First-principles data

formula	symmetry	case	method	remark	result
hydroxylated monoclinic HfO2(001), with 7.6 bridging OH per nm², then modified (OH replaced by F: 5.7 per nm²)	-	recoil ejection of HfF from the surface, HfF (bridging ligands included) given a 16.4 eV kick normal to and out of the surface, 4 Hf-O, 1 Hf-F and 1 F-Hf bonds to the surface, Hf lying 1.16 Å below the top atom, 1.06 nm² lateral cell, 0 K, one MD run, desorbing fragment = kicked atoms with retained ligands, minus any that broke loose	r²SCAN molecular dynamics	may be off, as the trajectory didn't conserve energy well	total on-site magnetic moment of the departing fragment's atoms at 13.3 fs 0.00 μ_B; total on-site magnetic moment of the departing fragment's atoms at 28.3 fs 0.00 μ_B; total on-site magnetic moment of the departing fragment's atoms at 43.3 fs 0.00 μ_B; total on-site magnetic moment of the departing fragment's atoms at 62.8 fs 0.00 μ_B; total on-site magnetic moment of the departing fragment's atoms at 85.3 fs 0.00 μ_B; total on-site magnetic moment of the departing fragment's atoms at 118.3 fs 0.00 μ_B
the reaction NiCp(NO)* → Ni(NO)* + (Cp)* on Ni-terminated δ-Ni2Si(100) (axes b < a < c) precovered with 2.9 N(CH3)2 per nm²	-	1.05 nm² cell	rev-vdW-DF2	the barrier may be too high, as the path starts above the reactants' lowest state; the layer rearranges into a higher form than its reference, and a lower one may exist; a lower path, on which other bonds change too, may exist	Ni-C bond length in the transition state (breaking bond) 3.02 Å; absolute value of the transition-state imaginary frequency, frozen slab 164 cm⁻¹; q_Bader(ads) at the TS -0.59 e; E_ZPE(TS) − E_ZPE(IS) -0.02 eV
the reactant complex of the gas-phase reaction HfCp2Cl2 + Si(NH2)4 → Hf(NH2)CpCl2 + Si(NH2)3(cyclo[CHCHCHCHCH])	-	singlet; second reactant: a molecular model of an amino group; surface modeled: silicon nitride	ωB97M-V//ωB97X-D3(BJ)	not checked against measurements	ΔH_298 with respect to the isolated reactants -31.9 kJ/mol
polar orthorhombic (Pca21) Hf0.25Zr0.75O2 with Ti on 3.12% of the cation sites	-	stress-free, one quasi-random Zr24Hf7TiO64 cell, lowest unconstrained path found for polarization reversal in 32 formula units	DFT (PBEsol)	not checked against measurements; its saddle is one of uniform reversal	polarization switching barrier 43.4 meV per formula unit
zinc-blende GaP	F-43m	Te on P's site next to interstitial H, charge +1, spin 1/2, about Cs symmetry, nucleus: Ga with 3 P at 2.32 to 2.36 Å, 1 H at 2.61 Å and 1 Te at 2.66 Å, 3.69 Å from the atom with the most spin	HSE06 hybrid DFT	this charge is never the stable one	atomic spin population (Voronoi partitioning) 0.042 electrons; s-orbital spin population in the atom's PAW sphere 0.020 electrons; l = 1 component of the spin population in the atom's PAW sphere 0.026 electrons; Nd↑ − Nd↓ in the atom's PAW sphere 0.001 electrons
zircon-type HfSiO4	-	Hf-site Mn, charge +1, spin 2, about Cs symmetry, nucleus: O with 1 Si at 1.64 Å, 1 Mn at 1.89 Å and 1 Hf at 2.19 Å, 1.89 Å from the atom with the most spin, mean of 2 alike	r²SCAN on HSE06 geometries	the ground state is unsure; in a test radical the isotropic part was over 25% off the all-electron value	¹⁷O Fermi contact term 0.23 MHz; anisotropic ¹⁷O hyperfine coupling constant b (A∥ = a + 2b) 2.80 MHz
amorphous InGaZnO4 with a low mass density of 5.53 g cm⁻³	-	mean spectrum of 8 random O atoms, defect-free quenched configuration #8, spectral broadening 1 eV, measured ZnO peak used as the energy calibration standard	r²SCAN with half a core hole	not checked against measurements; a learned potential made the glass	cross section at the 1st of 2 maxima in the O K-edge NEXAFS spectrum 0.97 Mb; O K-edge absorption cross section at the 2nd of 2 peaks 1.03 Mb
Ga_Hf near the a-HfO2/a-In3GaZn2O8 interface	-	distance to interface 2 = 1.2 Å, in a-HfO2, O coordination number 6	TASK	one site in one model; involves a charge at which the stack's own anions bond to each other; the same calculation in HSE06 missed its lab check	effective correlation energy U (negative for negative-U behavior), charge state 0 -0.20 eV
β-Si3N4	-	Si-site Ir, charge -2, spin 1/2, about C1 symmetry, nucleus: Si with 4 N at 1.64 to 1.76 Å, 3.12 Å from the atom with the most spin	DD-PBE0 on HSE06 geometries	the ground state is unsure; the isotropic part lacks core polarization	²⁹Si isotropic hyperfine coupling constant 7.70 MHz; ²⁹Si dipolar hyperfine coupling T (A∥ = a_iso + 2T) -1.16 MHz
hexagonal La2O3	-	La-site Ni, total magnetization (μB): 3 for q = 0, 2 for q = -1	r2SCAN meta-GGA	such energies were too low in their lab check	vertical emission energy for radiative electron capture at charge state 0 1.69 eV; vertical photoionisation energy for electron release from charge state -1 3.89 eV
bare θ-TaN(0001), ending in Ta	-	surface Ta atom (bonded to 3 N, and to O and Mo of the adsorbate; level with the adsorbate-free surface's top heavy atom; one of 2 alike) beside reacted MoO2Cl2 (split into ClMo (on Ta), 2 × O (on Ta) and Cl (on Ta)), θ = 1.12 nm⁻²	r²SCAN+rVV10	the surface is metastable, as it has a lower form; other products may be lower	minimum bond distance r_min(Ta–N) 2.25 Å; maximum Ta–N bond length 2.27 Å; length of the Ta-O bond to the adsorbed species 2.05 Å; length of the Ta-Mo bond to the adsorbed species 2.57 Å
Nb	No. 229	Ag impurity	RPBE on r²SCAN geometries	the same calculation in r2SCAN missed its lab check	Q_int (equilibrium, from the most stable site) 3.85 eV
alpha-Al2O3	No. 167	Al-site Nb, total magnetization (μB): 0 for q = +2, 1 for q = +1	r2SCAN meta-GGA	such energies were too low in their lab check	vertical emission energy for radiative electron capture at charge state +2 3.03 eV; vertical photoionisation energy for electron release from charge state +1 5.38 eV; vertical optical emission energy, defect to valence band, charge +1 before capture 1.77 eV; E_opt (vertical), hole photoionization to the valence band from charge +2 4.12 eV
addition reaction W((CH3)3CN)2(N(CH3)2)2 + H2O → W((CH3)3CNH)((CH3)3CN)(N(CH3)2)2(OH) in the gas phase	-	-	ωB97M-V//ωB97X-D3(BJ)	-	Eckart transmission coefficient for the highest-energy transition state at 100 °C 3.5; Eckart transmission coefficient for the highest-energy transition state at 200 °C 2.1; Eckart transmission coefficient for the highest-energy transition state at 300 °C 1.7; Eckart transmission coefficient for the highest-energy transition state at 400 °C 1.4
wurtzite GaN	P63mc	interstitial Ir, charge +2, spin 1/2, about Cs symmetry, nucleus: Ga with 4 N at 1.95 to 1.97 Å, 3.64 Å from the atom with the most spin	PBEsol on HSE06 geometries	this charge is never the stable one; the isotropic part lacks core polarization	isotropic hyperfine parameter a(⁶⁹Ga) 9.66 MHz; dipolar hyperfine coupling T(⁶⁹Ga) (A∥ = A_iso + 2T) 0.50 MHz
Au	Fm-3m	Ir migration by the vacancy mechanism, on Au's site, paired with a vacancy of Au	PBEsol on r²SCAN geometries	the same calculation in r2SCAN missed its lab check on differences between solutes	Q with thermal equilibrium vacancies 2.37 eV; Ea for diffusion at constant cv 1.71 eV
Mo	No. 229	substitutional Ir on the Mo site at the 1/2⟨111⟩ 71° mixed dislocation, 1/2⟨111⟩(110) slip system, dislocation line along ⟨111⟩, one defect every 8.1 Å along the dislocation	DFT (PBEsol)	-	dNN(Ir) in the bulk 2.74 Å; net charge on the iridium atom from Löwdin population analysis, in the bulk 0.24 e
interstitial O near the interface of SiO2 on Si0.75Ge0.25(110) strained to Si	-	8.7 Å into the Si0.75Ge0.25 from interface 1, bonded to 2 Si at charge 0	HSE06 hybrid DFT	one site in one model	integrated spin density in charge state 0 0.00 μ_B; d_min of the O atom (bond to Si, q = 0) 1.613 Å; IAO charge of the O atom, charge state 0 -0.92 e
amorphous GaZnO_x (Ga/Zn = 2/1)	-	O atom (bonded to 2 Ga and 1 Zn at 1.83 to 1.97 Å), undefected host, quenched structure no. 5	r²SCAN with semicore states	such values missed their lab check; a learned potential made the glass	C_Q(¹⁷O) 5.11 MHz
gaseous Zr(OMe)3(OSiMe3)	-	name: trimethoxo(trimethylsiloxo)zirconium	PBE0-D3(BJ)//ωB97X-D3(BJ)	not checked against measurements	ionisation energy (vertical) 9.00 eV; adiabatic ionisation energy 8.62 eV
interface model of orthorhombic Hf0.5Zr0.5O2(100) on a-SiO2	-	O atom (bonded to 2 Si at 1.65 to 1.86 Å, 1 La at 2.46 Å and 1 Hf at 2.58 Å; bonded to the added La; 0.5 Å into the amorphous SiO2 from the interface) at an O vacancy with 2 La in place of Hf and Zr beside it (charge -2; 0.8 Å into the orthorhombic Hf0.5Zr0.5O2 from the interface) in a stack	PBEsol ΔSCF on HSE06 geometries	atoms' shifts narrowly missed their lab check; one small model of the interface; the alloy is an ordered stand-in; includes this model's interface dipole	O 1s XPS shift relative to the mean line of pristine orthorhombic Hf0.5Zr0.5O2 0.84 eV; O 1s shift, initial-state part, relative to the mean line inside the defect-free orthorhombic Hf0.5Zr0.5O2 0.15 eV; O 1s core-level shift due to final-state effects, taking as reference the mean line inside the defect-free orthorhombic Hf0.5Zr0.5O2 film 0.69 eV
the gas-phase ligand exchange Pt(CH3)2(CO)2 + AlH3 → PtH(CH3)(CO)2 + AlH2(CH3)	-	-	ωB97M-V//ωB97X-D3(BJ)	not checked against measurements; a lower saddle may exist	enthalpy of the singlet transition state relative to the separated reactants at 298 K -33.9 kJ/mol
single interstitial Ni atom in a-Y2Si2O7	-	net charge +1, mean of the cells	r2SCAN meta-GGA	a learned potential made the glass	Bader charge of Ni at the transition state of migration 0.70 e; M_tot at the migration TS 1 μ_B; d_min(Ni–X), X = any atom, migration saddle point 1.92 Å; strain energy of the glass at the transition state of migration 1.19 eV
Ni3Al	No. 221	Al randomly substituted for Ni, Mott two-current model, 12.0 in every 100 lattice sites, equivalent to 16% of Ni sites, spins initialized ferromagnetically, lattice vibrations neglected, direction-averaged	r²SCAN + Kubo-Greenwood on PBEsol geometries	spin-orbit coupling, which is left out, would probably raise it; any ferromagnetism of this host is weak, and may not be real; this functional tends to overestimate metals' moments	residual (zero-temperature) resistivity 149 micro-ohm cm; residual resistivity per unit defect concentration 12 μΩ cm per % of sites
unsaturated bond on a Ga atom bonded to three N atoms, close to the interface of SiO2 on the polar faces of GaN	-	0.7 Å into the GaN from interface 1, the Ga face, (0001), of GaN against SiO2, total charge 0, reaction: among the atoms of Ga-H + NH3, a step that breaks Ga-H and N-H and forms Ga-N and H-H	HSE06 + transition-state theory with a kT/h prefactor	one path at one site in one model; a more direct path may be much lower; not checked against measurements	log10 of the zero-point-energy-corrected forward reaction frequency in Hz (s⁻¹) at 125 °C -6.2; log10 of the zero-point-energy-corrected forward reaction frequency in Hz (s⁻¹) at 400 °C 1.9; decadic logarithm of the ZPVE-corrected rate constant of the reverse reaction in s⁻¹ at 125 °C 8.3; decadic logarithm of the ZPVE-corrected rate constant of the reverse reaction in s⁻¹ at 400 °C 10.4
4H-SiC	-	complex of Si-site vanadium and C-site Cl, 4H polytype, charge 0, spin 1, on the quasi-cubic site of C and the quasi-cubic site of Si, about Cs symmetry, nucleus: Si with 4 C at 1.85 to 1.93 Å, 2.7 Å from the atom with the most spin	HSE06 hybrid DFT	the isotropic part lacks core polarization	²⁹Si isotropic hyperfine coupling constant -16.7 MHz; ²⁹Si dipolar hyperfine coupling T (A∥ = a_iso + 2T) -0.71 MHz
adsorbed SiH3CH3 on CoSi(100) (mixed Co/Si termination, CH2CHCH2 precoverage 3.4 nm⁻²)	-	slab area 1.17 × 10⁻¹⁴ cm² per cell	r²SCAN+rVV10//rev-vdW-DF2	the same calculation in rev-vdW-DF2 missed its lab check on clean surfaces; the layer rearranges into a higher form than its reference, and a lower one may exist; the slab's lower magnetic state isn't used	adsorption energy (negative values indicate binding) -0.91 eV
amorphous Ga-Zn oxide (Ga:Zn = 5:1)	-	Ga atom (neighbours O at 1.83, 1.83, 1.84 and 1.85 Å; nearest metal Ga at 3.03 Å; 2.19 Å from the defect) at an O vacancy (charge +2; the missing O was bonded to 3 Ga; nearest metals Ga at 2.0 Å, Ga at 2.2 Å, Ga at 2.2 Å, Ga at 3.1 Å and Ga at 3.6 Å)	LAK ΔSCF on r²SCAN geometries	not checked against measurements; a learned potential made the glass; without the cell's charged background, about 0.2 eV higher per unit of positive charge	Ga 2p core-level binding energy shift relative to the Ga average in the defect-free film 0.54 eV
amorphous In-Zn oxide (In:Zn = 2:1)	-	Zn atom (bonded to 6 O; to 5 O without the defect; 2.62 Å from the defect) at interstitial H (charge -1; as a hydroxyl; nearest metals Zn at 2.4 Å, Zn at 2.5 Å, Zn at 2.5 Å, Zn at 2.6 Å and In at 3.0 Å)	r2SCAN meta-GGA	not checked against measurements; a learned potential made the glass; it may ionize in a larger cell; metals trap two of the electrons, and in HSE06 such forms are almost never as stable as charge +1; without the cell's charged background, about 0.2 eV higher per unit of positive charge; with the core hole its sign may differ	initial-state Zn 1s binding energy relative to the average for zinc in the defect-free film -0.47 eV; initial-state Zn 1s core-level binding energy shift relative to the same atom in the defect-free structure -0.34 eV
zinc-blende GeSi	F-43m	Rh on Ge's site, ordered model, neutral, 1 unpaired electron	PBEsol (partly with r²SCAN force constants) + T-matrix and Boltzmann transport	the same calculation in r2SCAN missed its lab check; leaves out scattering by the defect's spin or reorientation; rough, as its electronic state depends on the k-points; the real, disordered material conducts heat much less well	critical defect density nc for a 10% loss of lattice thermal conductivity (LTC) at room temperature 8.2e+17 cm⁻³; critical defect density nc for a 50% loss of lattice thermal conductivity (LTC) at room temperature 2.4e+19 cm⁻³
diamond cubic Si	Fd-3m	Zn on Si's site next to interstitial Cr, charge -1, spin 5/2, about C3v symmetry, nucleus: Si with 4 Si at 2.32 to 2.36 Å, 4.83 Å from the atom with the most spin, mean of 3 alike	PBEsol on HSE06 geometries	-	atomic spin population (Voronoi partitioning) 0.036 electrons
decomposition of surface-bound CH3CH(CH3)OH to surface-bound CH3CH(CH2)OH and H on Ru(0001) with 9.8 coadsorbed CO per nm²	-	slab area 1.02 × 10⁻¹⁴ cm² per cell	RPBE//rev-vdW-DF2	any barrier to entering the layer is left out	saddle-point energy with respect to the gaseous reactant 1.93 eV